According to r2SCAN, an In atom (bonded to 6 O; 3.16 Å from the defect) at interstitial H (charge -1; as H on metal; nearest metals In at 1.8 Å, In at 2.1 Å, Zn at 2.6 Å, Ga at 3.1 Å and In at 3.2 Å) in amorphous mixed oxide of indium, gallium and zinc in the atomic proportions 3:1:2 (remark: such values missed their lab check, which had only other elements; a learned potential made the glass; usually not the lowest form at this charge) has a ¹¹⁵In NMR quadrupolar coupling parameter C_Q of 133 MHz and an electric-field-gradient (EFG) asymmetry η of 0.79.

According to r2SCAN with semicore states, an In atom (bonded to 5 O at 2.02 to 2.26 Å) (the higher in coupling of 2 such) in a-InGaZnO4 model prepared by cooling at 3 K/ps (sample 5, generated by quenching, no defect introduced) (remark: such values missed their lab check, which had only other elements; a learned potential made the glass; the sign means little, as η is near 1) has a ¹¹⁵In NMR quadrupolar coupling parameter C_Q of -206 MHz.

At the LAK on r2SCAN geometries level, an In atom (bonded to 6 O; to 5 O without the defect; 3.18 Å from the defect) at interstitial H (charge -1; as a hydroxyl; nearest metals Ga at 2.5 Å, In at 2.7 Å, Ga at 3.2 Å, In at 3.2 Å and Ga at 3.5 Å) in amorphous mixed oxide of indium, gallium and zinc in the atomic proportions 2:2:1 (remark: such values missed their lab check, which had only other elements; a learned potential made the glass; it may ionize in a larger cell; metals trap two of the electrons, and in HSE06 such forms are almost never as stable as charge +1; includes a lasting rearrangement of the glass) shows a ¹¹⁵In NMR quadrupolar coupling parameter C_Q of 183 MHz.

According to HSE06 on r2SCAN geometries, an In atom (bonded to 4 O and 2 H; to 6 O without the defect; 1.84 Å from the defect) at an O vacancy holding two H (charge 0; as two H on metals; the missing O was bonded to 4 In; nearest metals In at 1.8 Å, In at 2.4 Å, In at 2.5 Å, In at 3.1 Å and In at 3.7 Å) in glassy In2O3 (remark: such values missed their lab check, which had only other elements; a learned potential made the glass) has a ¹¹⁵In NMR quadrupolar coupling parameter C_Q of -246 MHz.